Calculated properties

(101) surface of α-cristobalite SiO2 with a single-silanol density of 4.9 nm⁻², Sb atom (in Cl2Sb; bonded to 2 Cl, and to O of the surface) of the adsorbed product of the step O-H* + SbCl3 → O-SbCl2* + HCl, adsorption density 0.61 nm⁻²
functional: r²SCAN on r²SCAN+rVV10 geometries
remark: the product may have lower forms; less sure, as electrons probably drifted into a level that the hole pulls down
Sb Bader charge (core-hole state, incl. hole charge): 2.12 e
number of electrons gained by the adsorbate on core-hole formation from Bader analysis, which overestimates the charge transfer: 0.26